Simulation summary

Q: What does PBEsol on rescaled r2SCAN geometries give for a free-standing 0.99 nm thick (110) film of CuAl2 [I4/mcm] (9 atomic layers, both faces Al-terminated and cut 1.35 Å above the next Al layer, with 4.9 Cl atoms/nm² adsorbed in an ordered layer on the top face, 300 K, current along [1-1-1]) (remark: not checked against measurements)?
A: The ballistic conductance per unit width is 7.18 G₀/nm, the ballistic conductance normalised to cross-sectional area is 0.561 ×10¹⁵ S/m², the area-normalized ballistic conductance relative to bulk is 0.571, the fraction of bulk conductivity at the same constant scattering time is 0.376 and the fraction of the adsorbate-free film's ballistic conductance along the same lattice direction is 0.579.

Q: What does ωB97M-V//ωB97X-D3(BJ) give for gaseous V(SiH3)3 (name: tris(silyl)vanadium)?
A: The V 3d character of the added electron's orbital after structural rearrangement of the anion is 73 %, the Si 3p character of the added electron's orbital after structural rearrangement of the anion is 15 %, the H 1s character of the added electron's orbital after structural rearrangement of the anion is 5 %, the Si 3s character of the added electron's orbital after structural rearrangement of the anion is 4 % and the square root of the mean-square radius of the rearranged anion's excess-electron orbital is 1.6 angstrom.

Q: What does r2SCAN ΔSCF on r2SCAN+rVV10 geometries give for a surface O atom (bonded to 3 La, and to Si of the adsorbate; 0.6 Å above the adsorbate-free surface's top heavy atom) beside reacted SiCl4 (split into Cl3Si (on La and O) and Cl (on La)) on clean hexagonal La₂O₃(0001) (surface concentration Γ = 0.83 nm⁻²) (remark: its lab check passed, but had no case like this; the substrate's O line converged slowly; other products may be lower)?
A: The initial-state contribution to the O 1s core-level shift relative to the substrate peak is 1.88 eV.

Task: estimate the r2SCAN on HSE06 geometries result for a rhenium substitutional on aluminum in AlN (charge -1, spin 5/2, about C3v symmetry, nucleus: N with 4 Al at 1.89 to 1.90 Å, 3.26 Å from the atom with the most spin) (remark: in a test radical the isotropic part was over 25% off the all-electron value).
Answer: isotropic part of the nitrogen-14 hyperfine tensor 1.74 MHz and ¹⁴N anisotropic hyperfine constant b (A∥ = a + 2b) 0.28 MHz

Q: What does r2SCAN give for interstitial H in amorphous In-Hf-Zn oxide (In:Hf:Zn = 3:1:2) (charge -1, as a hydroxyl whose O is bonded to In at 2.10 Å, In at 2.36 Å, In at 2.43 Å, with the next O 1.71 Å from H) (remark: a learned potential made the glass; this method's wavenumbers just missed their lab check)?
A: The harmonic O-H stretching frequency is 3207 1/cm, the d_O-H is 0.990 angstrom and the Bader charge of H is 0.60 e.

Q: What does r2SCAN+rVV10 on r2SCAN geometries give for Ag interstitial in a-Si₃N₄ (averaged over the lowest-energy site in each cell) (remark: not checked against measurements; a learned potential made the glass; the guest binds to a flaw of the glass in some cells; charge or spin leaves the guest in some cells; inside a band)?
A: The (2+/+) CTL above the VBM is -0.37 eV.

Q: What does HSE06-D3(BJ)//r2SCAN+rVV10 give for the etch step (*Ge)SiH3 + H2O(g) → *GeH + SiH3(OH)(g) (H2O breaking the last Si-Ge back bond) on Ge(111), with one H on each top Ge atom (1.25 nm² cell) (remark: not checked against measurements)?
A: The reactant adsorption energy (negative if bound) is -0.11 eV, the ΔE (separated reactants → separated products) is -0.15 eV, the energy of the adsorbed products relative to the separated reactants is -0.43 eV and the desorption energy of the gas-phase product is 0.28 eV.

Q: What does HSE06 give for polar orthorhombic HfO₂ (space group Pca2_1) with compensating V_O on 3.12% of O sites and La on 12.5% of cation sites, the dopants filling adjacent cation planes normal to the b axis in turn (cell and ions relaxed to zero stress, Hf₂₈La₄O₆₂ cell, single-domain state, 1 along the long axis, 3 along P measured from the fluorite phase) (remark: not checked against measurements)?
A: The stiffness matrix element C11 is 296 GPa, the stiffness matrix element C22 is 358 GPa, the stiffness matrix element C33 is 362 GPa, the stiffness matrix element C23 is 118 GPa, the stiffness matrix element C13 is 90 GPa and the stiffness matrix element C12 is 117 GPa.

Task: estimate the RPBE//r2SCAN+rVV10 result for the reaction AlCl3* + pyridine(g) → AlCl3(py)* (py = pyridine) at a top Al atom (originally bonded to 3 O) on bare amorphous Al2O3 (1.11 nm² cell) (remark: not checked against measurements; a state may be metastable; one patch of a glass that a learned potential made).
Answer: reaction energy for uptake of the ligand -0.57 eV

Task: estimate the r2SCAN+rVV10 result for the band of the bend of SiH bonded to three Si (2 modes per cell) beside the reacting site before the step H2O(g) → OH* + H* (at the two atoms of one dimer (bare Si and bare Ge)) on otherwise H-terminated Si(001)-2×1 (2.4 nm² supercell).
Answer: intensity-weighted average harmonic wavenumber 621 1/cm and vibrational wavenumber in the harmonic approximation with hydrogen exchanged for deuterium 460 1/cm

Task: estimate the ωB97M-V/C-PCM//B3LYP-D4 result for Si-H bond cleavage in Si(SiH₃)₃-H (Si cluster model) by aqueous HF (2 extra explicit H2O, [etchant] = 1 M, associative pathway) (remark: this method missed its lab check).
Answer: relative Gibbs energy of the pre-reactive complex (25 °C, separated reactants as zero) 37.9 kJ/mol, Gibbs free energy change for forming the intermediate adduct from the separated reactants at 25 °C 138.0 kJ/mol, ΔG(separated reactants → TS2) at 25 °C (2 H transfers with Si–H bond breaking) 148.1 kJ/mol and Gibbs free energy of the product complex relative to the separated reactants at 25 °C -25.8 kJ/mol

Task: estimate the r2SCAN+rVV10//rev-vdW-DF2 result for the reaction Hf(CH3)2Cp2* + H* → Hf(CH3)Cp2* + CH4* on Si-terminated HfSi(210) (axes b < c < a) (remark: this method puts whole depositions too far uphill).
Answer: ΔE_rxn (species adsorbed separately) -0.87 eV

Task: estimate the optB88-vdW//rev-vdW-DF2 result for the reaction (EtCp)* + O* → cyclo[C(CH2CH2)CHCHCHCH]* + OH* on Ir(100) (remark: not checked against measurements).
Answer: ΔE_rxn (species adsorbed separately) -0.43 eV

Q: What does optB88-vdW//rev-vdW-DF2 give for reaction of adsorbed Co(acac)3 with adsorbed O to Co(acac)2* + CH₃C(O)₂CHC(CH₃)O* on Co(0001) (acac: acetylacetonate) (remark: the same calculation in rev-vdW-DF2 missed its lab check; the barrier may be far too high, as the path may not begin at the reactant's lowest pose; DFT didn't follow the whole path)?
A: The energy barrier measured from the isolated adsorbed reactants is 1.72 eV.

Q: What does ωB97M-V/SMD//B3LYP-D4 give for the In–O cleavage reaction In(OH)₂(H₂O)–OSi(OH)₃ + HF + H₃O⁺ in water (indium silicate cluster model) (3 extra explicit H2O, [preassociated etchant] = 1 M, via initial coordination of the entering group to the metal) (remark: this method missed its lab check; the metal has fewer neighbors than in many solids, so may react far more easily than its film; the metal may hold too few waters; ωB97M-V's barriers on metals are below measured ones; forms with a further bridge, which can be much lower, were left out)?
A: The in vacuo electronic energy contribution to the free energy of activation at 25 °C is 95.2 kJ/mol, the continuum solvation contribution to ΔG‡ at 25 °C is -51.0 kJ/mol, the ZPE correction to the activation free energy at 25 °C is -4.5 kJ/mol, the thermal contribution to the activation enthalpy (excluding zero-point energy) at 25 °C is 1.2 kJ/mol and the entropy term (-TΔS) of the free energy barrier at 25 °C is -2.1 kJ/mol.

Task: estimate the r2SCAN+rVV10 result for the band of the umbrella of CH3 bonded to Si (3 modes per cell) at the reacting site after the step O-H* + SiMe3(NMe2) → O-SiMe3* + HNMe2 on hydroxylated bixbyite-type Y₂O₃(111) (3.1 bridging OH nm⁻²) (1.9 nm² supercell) (remark: such values missed their lab check in r2SCAN+rVV10; the product may have lower forms).
Answer: intensity-weighted average harmonic wavenumber 1255 1/cm and vibrational wavenumber in the harmonic approximation with hydrogen exchanged for deuterium 996 1/cm